compound & space group & case & theory & enthalpy relative to the WC type structure [meV/atom] \\
\hline
tungsten monophosphide & P6$_3$/mmc, no. 194 & relaxed at 2.5 GPa from wurtzite & PET-OMat-S (machine-learned potential) & 749.0 \\